{"compound": "gaseous Ru(CO)(PMe3)", "system": "name: carbonyl(trimethylphosphine)ruthenium", "method": "B2GP-PLYP-D3(BJ)//ωB97X-D3(BJ)", "remark": "a ground state's spin is unsure", "electronic energy difference (triplet minus singlet) [eV]": 0.51}
{"compound": "gaseous TaO(OMe)", "system": "name: methoxooxotantalum", "method": "ωB97M-V//ωB97X-D3(BJ)", "remark": "spin-contaminated", "electronic energy difference (triplet minus singlet) [eV]": 0.46}